Computed values

tetragonal AlPd2Nb (P4/mmm), at a pressure of 6 GPa / MACE-MPA-0 (machine-learned potential) / minimum optical phonon frequency ω_min at the Γ point (imaginary modes negative) 112.9 cm⁻¹
trigonal Lu2La4O9 (P3m1) / DFT-PBEsol / total (electronic + ionic) dielectric constant 23
tetragonal Al2In2Sc3Zr (I4mm) / MS-B86bl / near-Fermi-level density of states (DOS, window half-width ≈ 0.4 eV) 0.795 states/eV per atom / formation energy referenced to the P4/mmm phases of Zr2InAl and Sc2InAl 14.18 meV/atom
orthorhombic Sn2Cu2Ni3Co (Fmmm) / SCAN+rVV10 / near-Fermi-level density of states (DOS, window half-width ≈ 0.2 eV) 0.417 states/eV per atom